{"formula": "NdLa", "sg": "R-3m", "case": "+1.5% biaxial strain in the (0001) plane", "xc": "MACE-MPA-0 (machine-learned potential)", "E(ε) − E(0) [meV/atom]": 3.374, "average in-plane stress (σxx + σyy)/2 (tensile > 0) [GPa]": 0.973}
{"formula": "tetragonal ScPb2SbO6", "sg": "#123", "case": "uniaxially strained by -3% along [110]", "xc": "MACE-MPA-0 (machine-learned potential)", "E(ε) − E(0) [meV/atom]": 9.252, "uniaxial stress (tension positive) [GPa]": -7.447}
{"formula": "tetragonal NbZrCN", "sg": "#123", "case": "-1.5% [100] uniaxial strain, lateral dimensions fixed", "xc": "r2SCAN", "remark": "doubtful: it includes the strain energy of another functional's geometry", "E(ε) − E(0) [meV/atom]": 13.45}
{"formula": "HfZrSe2Te2", "case": "sheet, +3% biaxial strain in its plane", "xc": "PBE", "E(ε) − E(0) [meV/atom]": 14.95, "mean in-plane 2D stress (positive = tensile) [N/m]": 1.786}
{"formula": "InSb", "case": "uniaxially strained by +1% along [110]", "xc": "PBE+D3", "E(ε) − E(0) [meV/atom]": 0.564, "uniaxial stress (tension positive) [GPa]": 0.519}
{"formula": "orthorhombic AlNbTe4", "sg": "#23", "case": "sheared by +4.5% between the [010] and [001] axes", "xc": "optB88-vdW", "E(ε) − E(0) [meV/atom]": 1.751, "τ_shear [GPa]": 0.345}
{"formula": "zinc-blende Si0.5Ge0.5", "sg": "#216", "case": "-0.5% isotropic strain within the (001) plane", "xc": "GFN1-xTB (tight binding)", "E(ε) − E(0) [meV/atom]": 0.419, "average in-plane stress (σxx + σyy)/2 (tensile > 0) [GPa]": -0.582}
{"formula": "rhombohedral ordered In0.2Ga0.6Al0.2Sb", "sg": "#160", "case": "+1% isotropic strain within the (0001) plane", "xc": "PET-OMAD-S+D3(BJ) (machine-learned potential)", "E(ε) − E(0) [meV/atom]": 1.835, "average in-plane stress (σxx + σyy)/2 (tensile > 0) [GPa]": 1.014}
{"formula": "orthorhombic MoTeO6", "sg": "#31", "case": "-0.5% isotropic strain within the (010) plane", "xc": "rev-vdW-DF2", "E(ε) − E(0) [meV/atom]": 0.521, "average in-plane stress (σxx + σyy)/2 (tensile > 0) [GPa]": -1.248}
{"formula": "monoclinic ordered IrAuGa1.5Al1.5", "sg": "#6", "case": "uniaxially strained by -1.6% along [001]", "xc": "PET-MAD-S 1.6 (machine-learned potential)", "E(ε) − E(0) [meV/atom]": 2.274, "uniaxial stress (tension positive) [GPa]": -2.752}
{"formula": "rhombohedral ordered Ga0.5Al0.5Sb0.25As0.75", "sg": "#160", "case": "+3% isotropic strain within the (11-20) plane", "xc": "PET-OMat-S (machine-learned potential)", "E(ε) − E(0) [meV/atom]": 17.02, "average in-plane stress (σxx + σyy)/2 (tensile > 0) [GPa]": 3.486}
{"formula": "ZrNBr", "case": "two-dimensional crystal, biaxial in-plane strain ε = -2%", "xc": "PET-OMAD-S+D3(BJ) (machine-learned potential)", "E(ε) − E(0) [meV/atom]": 11.70, "mean in-plane 2D stress (positive = tensile) [N/m]": -5.332}
{"formula": "orthorhombic Pb4C3Ge", "sg": "#38", "case": "(010) in-plane biaxial strain of -3%, no out-of-plane cell relaxation", "xc": "r2SCAN", "remark": "doubtful", "E(ε) − E(0) [meV/atom]": 22.38}
{"formula": "orthorhombic ordered InP0.5As0.5", "sg": "#31", "case": "uniaxially strained by -0.5% along [100]", "xc": "GFN1-xTB (tight binding)", "E(ε) − E(0) [meV/atom]": 0.134, "uniaxial stress (tension positive) [GPa]": -0.268}
{"formula": "hexagonal-diamond Ge", "case": "+0.75% isotropic strain within the (0001) plane", "xc": "r2SCAN", "E(ε) − E(0) [meV/atom]": 1.453, "average in-plane stress (σxx + σyy)/2 (tensile > 0) [GPa]": 1.292}
{"formula": "FeB-type HfSi", "sg": "Pnma", "case": "+0.5% biaxial strain in the (001) plane", "xc": "SevenNet-0 (machine-learned potential)", "E(ε) − E(0) [meV/atom]": 0.701, "average in-plane stress (σxx + σyy)/2 (tensile > 0) [GPa]": 1.306}